Simulation summary

r2SCAN+rVV10 gives a single C atom on a pristine freestanding h-BN monolayer (where it comes down on the surface) a harmonic wavenumber of the guest with the sheet held still (highest mode) of 330 cm-1, a harmonic wavenumber of the guest with the sheet held still (2nd highest mode) of 163 cm-1 and a harmonic wavenumber of the guest with the sheet held still (3rd highest mode) of 153 cm-1.

r2SCAN+rVV10 predicts that one HF molecule on free-standing monolayer h-BN with a triangular 16-atom hole (ten B and six N) whose 12 rim atoms are replaced by O (through-sheet diffusion saddle point, relaxed defect differs above and below, one side chosen as upper) has a harmonic wavenumber of the guest with the sheet held still (highest mode) of 3737 cm-1, a harmonic wavenumber of the guest with the sheet held still (2nd highest mode) of 660 cm-1, a harmonic wavenumber of the guest with the sheet held still (3rd highest mode) of 644 cm-1 and a harmonic wavenumber of the guest with the sheet held still (4th highest mode) of 163 cm-1.